Crystal & Space group & System & Functional & Result \\
\hline
triclinic Ca₂₃PbW₇PoO₄₈ & #2 & - & r²SCAN, from the elastic constants & polycrystalline longitudinal sound velocity 6.35 km/s; polycrystalline shear wave velocity vs 3.51 km/s; θD from the elastic constants Cij 493 K \\
Pb2Hf3O8 & C2/m & - & DFT-HSE06 & calculated Eg 4.49 eV \\
rhombohedral Pd₃Cu₄ & #166 & slab: large & RPBE & DFT (RPBE) adsorption energy for F* 0.29 eV \\
tetragonal Li₂MgSiSe₄ & #82 & - & DFT-r2SCAN & average volume per atom 23.8 Å³ per atom \\